With RPBE, we obtain for D022 Al3Ti in I4/mmm (Al3Ti-type structure) (remark: not checked against measurements) a ρ₀λ product along a (constant mean free path approximation) of 14.4 ×10⁻¹⁶ Ω m², a ρ₀λ product along c (constant mean free path approximation) of 15.4 ×10⁻¹⁶ Ω m² and a direction-averaged ρ₀λ product (constant mean free path approximation) of 14.7 ×10⁻¹⁶ Ω m².
With rev-vdW-DF2//r2SCAN+rVV10, we obtain for the etch step CCl4(g) → CCl3 (on 2 Ru) + Cl (on 3 Ru), where the CCl3 is held only through its Cl, with no bond from its C to the surface (CCl4 breaking its C-Cl bond) on bare Ru(0001) (1.01 nm² cell) (remark: not checked against measurements; a far lower form of the product probably exists) a reaction energy relative to the separated reactants of -2.16 eV.
With RPBE//rev-vdW-DF2, we obtain for SiH4* → SiH3* + H* on Mo(110) precovered with 3.6 Br/nm² (slab area 1.12 × 10⁻¹⁴ cm² per cell) an ETS relative to the gas-phase reactant of -1.38 eV.
With ωB97M-V//ωB97X-D3(BJ), we obtain for the gas-phase dissociative electron attachment e⁻ + BMeCl → BCl⁻ + CH3 (remark: not checked against measurements) a thermochemical onset at 0 K of 2.83 eV.
With r2SCAN-D4//ωB97X-D3(BJ), we obtain for the vapor-phase elimination of atomic O from OCH2CF3 to give CF3CH2 (parent molecule: 2,2,2-trifluoroethoxyl radical) (remark: not checked against measurements) a bond dissociation energy at 0 K of 3.90 eV.
With PBEsol + Boltzmann transport with a constant mean free path, we obtain for ThCr2Si2-type SrCo2Si2 in I4/mmm (r2SCAN structure) (remark: not checked against measurements) a relative resistivity change in a transverse magnetic field (orbital effect, averaged over three axes, B times mean free path of 100 T nm) of 0.60 %, a relative resistivity change in a transverse magnetic field (orbital effect, averaged over three axes, B times mean free path of 1000 T nm) of 17 %, an ordinary (orbital) longitudinal magnetoresistance averaged over three axes at a field–mean-free-path product of 100 T nm of 0.10 % and an ordinary (orbital) longitudinal magnetoresistance averaged over three axes at a field–mean-free-path product of 1000 T nm of 2.5 %.
With DFT-PBEsol, we obtain for MoSi2 (C11b), (114)[1-10] symmetric tilt grain boundary (remark: not checked against measurements) an EGB of 1.957 J/m2.
Calculations on tetragonal (P42/nmc) HfO2 with Al on 12.5% of the cation sites and compensating vacancies on 3.12% of the O sites (clamped to the polar phase's (111) plane at -2% biaxial strain, in its own lowest orientation, one quasi-random Hf28Al4O62 cell) with r2SCAN+rVV10 (remark: the tetragonal cell is distorted, and is tetragonal only on average) yield an ECN(Al) of 4.4, an average bond distance of Al to its bonded neighbors of 1.813 Å, an ECN(Hf) of 6.6, an average bond distance of Hf to its bonded neighbors of 2.120 Å, an ECN(O) of 3.1 and an average bond distance of O to its bonded neighbors of 2.071 Å.